Computed values

ScTa2Ga4 [I4/mmm] was studied in r²SCAN+rVV10, where its heat of formation equals -0.44 eV atom⁻¹.